[DFT-r2SCAN] rhombohedral CuFeO3(01-12) slab (space group No. 148): surface formation energy = 0.99 J m⁻²
[DFT-r2SCAN] hexagonal Mo4N3(10-11) slab (space group No. 194): surface formation energy = 2.48 J m⁻²
[DFT-r2SCAN] monoclinic Ag2CdSSe3Si(111) slab (space group No. 8): surface formation energy = 0.37 J m⁻²
[r2SCAN+rVV10] C12H7O3F (space group P-1), (-111) surface: surface formation energy = 0.17 J m⁻²
[DFT-r2SCAN] MoMn2B4 (space group Immm), (015) surface: surface formation energy = 2.25 J m⁻²
[DFT-r2SCAN] monoclinic Fe2Ga3Mn(310) slab (space group No. 12): surface formation energy = 1.24 J m⁻²
[DFT-r2SCAN] monoclinic HfO4Sn(110) slab (space group No. 13): surface formation energy = 1.49 J m⁻²
[DFT-r2SCAN] orthorhombic Ga4Se7Sr(101) slab (space group No. 31): surface formation energy = 0.40 J m⁻²
[DFT-r2SCAN] tetragonal Ag2BGaO4(101) slab (space group No. 82): surface formation energy = 0.59 J m⁻²
[DFT-r2SCAN] antiperovskite CInTi3(100) slab (space group No. 221): surface formation energy = 1.98 J m⁻²
[r2SCAN+rVV10] CsDyCdSe3 (space group Cmcm), (011) surface: surface formation energy = 0.49 J m⁻²
[DFT-r2SCAN] tetragonal Fe3LiNi12(112) slab (space group No. 123): surface formation energy = 2.37 J m⁻²